Computed values

Calculations on Ca3Pm2UAs6 (C2/m) with r2SCAN+rVV10 yield a m* of holes at 13° from the normal to (100) of 0.59 m0, a hole effective mass along the b axis of 1.2 m0 and a hole mass 13° off the c-axis of 1.6 m0.
Calculations on tetragonal Br1 F4 Pb2 Tl1 (P4/mmm, tetragonal) with r²SCAN yield an ab-plane hole mass of 2.0 m0 and an effective hole mass along the crystallographic c axis of 4.3 m0.
With r2SCAN+rVV10, we obtain for monoclinic Bi1 Br6 In1 (C2, monoclinic) a m* of holes at 12° from the normal to (100) of 1.2 m0, a hole mass 12° off the c-axis of 2.4 m0 and a hole effective mass along the b axis of 3.1 m0.
With r2SCAN+rVV10, we obtain for trigonal Br18 Cs1 Er1 Ta6 (P-31c, trigonal) an ab-plane hole mass of 24 m0 and an effective hole mass along the crystallographic c axis of 0.70 m0.
Calculations on C12H13B2N (P-1) with r2SCAN+rVV10 yield a m* of holes at 6° from the normal to (100) of 2.1 m0, a hole mass 5° off [01−1] of 5.1 m0 and a hole mass 8° off [011] of 38 m0.
Calculations on triclinic C34H28O16 (P-1, triclinic) with r2SCAN+rVV10 yield a hole effective mass along the a axis of 9.5 m0.
With r2SCAN+rVV10, we obtain for tetragonal Br3 Cs2 I1 Sn1 (I4mm, tetragonal) an ab-plane hole mass of 0.11 m0.
With r2SCAN+U, we obtain for trigonal Cr1 F6 In1 Pb1 (P-31c, trigonal) an ab-plane hole mass of 5.0 m0 and an effective hole mass along the crystallographic c axis of 3.4 m0.
With r2SCAN+rVV10, we obtain for C16H19FO (P21) an effective mass of holes in the [10−1] direction of 30 m0.
Calculations on rhombohedral Br8 Ge1 Pb3 (R-3m, rhombohedral) with r2SCAN+rVV10 yield an ab-plane hole mass of 1.2 m0.
With r2SCAN+U, we obtain for SrVF6 (P-1) a hole mass 16° off the ab-plane normal of 19 m0.
Calculations on orthorhombic Al1 Ca3 P3 (Pnma, orthorhombic) with r²SCAN yield a hole effective mass along the b axis of 0.40 m0, an effective hole mass along the crystallographic c axis of 1.4 m0 and a hole effective mass along the a axis of 2.0 m0.
With r2SCAN+U, we obtain for monoclinic Cr1 F4 Tl1 (C2/c, monoclinic) a m* of holes at 13° from the normal to (100) of 2.6 m0, a hole effective mass along the b axis of 6.8 m0 and a hole mass 13° off the c-axis of 12 m0.
With r²SCAN, we obtain for tetragonal K1 Na1 O4 Os1 (I-4, tetragonal) an ab-plane hole mass of 21 m0 and an effective hole mass along the crystallographic c axis of 13 m0.
Calculations on NaRa3RuO6 (R-3c) with r²SCAN yield an ab-plane hole mass of 12 m0 and an effective hole mass along the crystallographic c axis of 17 m0.
Calculations on orthorhombic Ba2 S4 Si1 (Ama2, orthorhombic) with r2SCAN+rVV10 yield an effective hole mass along the crystallographic c axis of 1.5 m0, a hole effective mass along the b axis of 1.8 m0 and a hole effective mass along the a axis of 2.2 m0.
With r2SCAN+rVV10, we obtain for trigonal Br6 K2 Np1 (P-31m, trigonal) an effective hole mass along the crystallographic c axis of 2.3 m0.
Calculations on monoclinic Cr1 H8 N2 O4 (C2/m, monoclinic) with r2SCAN+rVV10 yield a m* of holes at 9° from the normal to (100) of 4.3 m0, a hole effective mass along the b axis of 6.2 m0 and a hole mass 9° off the c-axis of 9.5 m0.
Calculations on monoclinic C32H32N2O3 (C2, monoclinic) with r2SCAN+rVV10 yield a hole effective mass along the b axis of 7.4 m0, a hole mass 20° off the c-axis of 28 m0 and a m* of holes at 20° from the normal to (100) of 33 m0.
Calculations on orthorhombic Cl2 I2 Pd1 Rb2 (Pmm2, orthorhombic) with r2SCAN+rVV10 yield a hole effective mass along the a axis of 0.88 m0, a hole effective mass along the b axis of 5.3 m0 and an effective hole mass along the crystallographic c axis of 18 m0.
Calculations on triclinic Hf2 N2 O1 (P1, triclinic) with r²SCAN yield a hole mass 15° off the ab-plane normal of 1.6 m0, a hole mass 14° off [1−10] of 2.1 m0 and a hole mass 4° off [110] of 5.8 m0.
Calculations on Sr2LaTa3O11 (Immm) with r²SCAN yield a hole effective mass along the b axis of 1.2 m0, an effective hole mass along the crystallographic c axis of 2.2 m0 and a hole effective mass along the a axis of 20 m0.
With r2SCAN+U, we obtain for monoclinic Ca2 O8 V3 (C2/m, monoclinic) a hole effective mass along the b axis of 1.8 m0, a hole mass 2° off the c-axis of 10 m0 and a m* of holes at 2° from the normal to (100) of 32 m0.
With r2SCAN+rVV10, we obtain for Cs2PdTeS (Imm2) a hole effective mass along the a axis of 0.94 m0, an effective hole mass along the crystallographic c axis of 0.99 m0 and a hole effective mass along the b axis of 3.5 m0.